DFT results

With r²SCAN, we obtain for Au9AgIn2 in I4/mmm (I4/mmm order with 56% unlike pairs) a ΔH_f of -0.10 eV/atom.